Calculated properties

Formula & Case & Theory & Remark & Result \\
\hline
monoclinic HfO2(001) after fluorination, with 7.6 F atoms/nm² in bridge sites & surface Hf atom (bonded to 4 O and 2 F, and to F of the adsorbate; 1.1 Å below the adsorbate-free surface's top heavy atom) beside intact adsorbed CF4, at a coverage of 0.95/nm² & HSE06 ΔSCF on r²SCAN+rVV10 geometries & its lab check passed, but had no case like this; one of several forms of this termination; the surface is metastable, as it has a lower form; its calibration, in a metal, may not carry over; less sure for a transition metal in a compound & core-level Hf 4f7/2 binding energy (from the vacuum level of the adsorbate-free surface, calibrated to one measured line) 22.83 eV \\
clean W(110) & Hf atom (bonded to 4 N) of intact adsorbed Hf(NEtMe)4, at a coverage of 0.67/nm² & PBEsol ΔSCF on r²SCAN+rVV10 geometries & its lab check passed, but had no case like this; its calibration, in a metal, may not carry over; less sure for a transition metal in a compound & core-level Hf 4f7/2 binding energy (from the Fermi level, calibrated to one measured line) 14.96 eV \\
bare InAs (110) substrate & Hf atom (in C6H18HfN3; bonded to 3 N, and to As of the surface) of the adsorbed product of the step Hf(NMe2)4 → Hf(NMe2)3* + NMe2*, at a coverage of 0.64/nm² & PBEsol ΔSCF on r²SCAN+rVV10 geometries & its lab check passed, but had no case like this; its calibration, in a metal, may not carry over; the product may have lower forms; less sure for a transition metal in a compound & core-level Hf 4f7/2 binding energy (from the vacuum level of the adsorbate-free surface, calibrated to one measured line) 19.88 eV \\